crystal & space group & case & functional & result \\
\hline
SrHOCl & No. 186 & (11$\bar{2}$0) slab, 10.3 Å thin film & HISS & ionization energy 7.7 eV \\
Ti$_{2}$TaSb & No. 123 & (110) slab, 7.3 Å thin film & SOGGA & work function 4.2 eV \\